Computed values

According to DFT (r2SCAN), the silicon–aluminum complex (SiHf–AlZr) in ZrHfO4 (Pc) (ferroelectric orthorhombic phase with alternating (001) planes of Hf and Zr, q = -1) has a net Bader charge of one hafnium atom located 3.0 Å from the centre of the defect of 2.65 e, a net Bader charge of one oxygen atom located 3.2 Å from the centre of the defect of -1.25 e, a net Bader charge of one oxygen atom located 3.3 Å from the centre of the defect of -1.32 e, a net Bader charge of one oxygen atom located 3.4 Å from the centre of the defect of -1.39 e, a net Bader charge of one oxygen atom located 3.6 Å from the centre of the defect of -1.46 e and a net Bader charge of one oxygen atom located 3.7 Å from the centre of the defect of -1.41 e.
At the r2SCAN on r2SCAN+rVV10 geometries level, a surface Hf atom (bonded to 6 O, and to O of the adsorbate; 3.3 Å below the adsorbate-free surface's top heavy atom; one of 2 alike) beside intact adsorbed hexafluoroacetylacetone (enol) on amorphous HfO2 with 6.7 OH per nm² (coverage 0.84 per nm²) (remark: one small patch, and a learned potential made the glass; at best metastable, as a reacted form is lower; a bond of the surface opens) shows a Bader charge on Hf in the ground state of 2.61 e, a q_Bader(Hf) with the core hole (hole charge included) of 2.74 e and an initial-state Hf 4f7/2 CLS range over like atoms (max − min) of 0.12 eV.
According to r2SCAN on r2SCAN+rVV10 geometries, a Hf atom (in Cl3H2HfO3Zr; bonded to 3 O, and to 2 O of the surface) of the adsorbed product of the step Hf-O-H* + ZrCl4 → Hf-O-ZrCl3* + HCl (earlier: HfCl4 binds at O-H and loses Cl as HCl, then H2O replaces the grafted group's Cl with OH, releasing HCl (three times)) on low-cristobalite SiO2 (101) facet terminated by single silanols at 4.9/nm² (surface coverage 0.61 nm⁻²) (remark: the product may have lower forms) has a Bader charge on Hf in the ground state of 2.62 e, a q_Bader(Hf) with the core hole (hole charge included) of 2.79 e and an adsorbate Bader electron gain in the core-hole state (overstates charge transfer) of 0.32.
According to DFT (r2SCAN), a Hf atom (bonded to 3 O at 1.92 to 2.04 Å and 1 N at 1.95 Å; bonded to the added N; 3.0 Å into the monoclinic HfO2(010) from the electrode's outer plane) at N on O's site (2.1 Å into the monoclinic HfO2(010) from the electrode's outer plane) in a stack of TiN(001)/HfO2(010)/TiN(001) heterostructure with HfO2 in the monoclinic phase (remark: one small model of the interface; the stack has a lower, rebuilt form; includes a wider rearrangement of the stack; atoms move off their sites) has a Bader charge on Hf in the ground state of 2.52 e and a screening charge (electrons gained) on the core-hole atom in bands within roughly 1 eV of EF of 0.37.